Simulation summary

* bixbyite indium sesquioxide, Cd_In, charge +1, spin 1, on the In site with 6 O at a mean 2.19 Å, about C2 symmetry, nucleus: In with 6 O at 2.13 to 2.19 Å, 2.19 Å from the atom with the most spin, mean of 2 alike: DD-PBE0 on HSE06 geometries (remark: a lower, rearranged state exists; the isotropic part lacks core polarization) Fermi contact hyperfine parameter a of ¹¹⁵In -70.2 MHz, ¹¹⁵In anisotropic HF coupling A_aniso (A∥ = A_iso + 2A_aniso) -1.37 MHz